First-principles data

Formula & System & Functional & Partial charge on Au from IAO population analysis [e] & Malonate ligand IAO charge [e] & net IAO charge on the coordinated water molecule [e] & q_IAO(OH ligand) [e] & IAO partial charge of the most positively charged hydrogen atom [e] \\
\hline
[Au(C3H2O4)(OH)(H2O)] (solvent: water) & square planar, singlet, ligand bound by 2 carboxyl O; ligand, in any protonation state: malonate & ωB97M-V/SMD//B3LYP-D4 with no outer waters & 1.50 & -1.23 & 0.24 & -0.51 & 0.465 \\